Computed values

[DFT-PBEsol] ordered Sc0.25Ga0.25Al0.5N (space group Pm, no. 6), Pm ordering, 62% unlike pairs: energy relative to the Pm order with 46% unlike pairs = -13.74 meV/atom
[hybrid DFT (HSE06)] ZnAl2SnN4 (space group P1): energy relative to the Pm order with 46% unlike pairs = -6.281 meV/atom
[r2SCANh] As2TeSeBr2 (space group P1) (remark: doubtful: it includes the strain energy of another functional's geometry): energy relative to the Pm order with 46% unlike pairs = 89.94 meV/atom
[EAM (force field)] Ni2Fe2Co2Pd (space group Cm, no. 8), R3m ordering, 0% unlike pairs: energy relative to the Pm order with 46% unlike pairs = -8.100 meV/atom